DFT results

DFT-PBEsol run on (100) As1 Ga3 In2 P4 surface (Imm2), 4.0 Å thick film finished: CBM depth below vacuum = 3.93 eV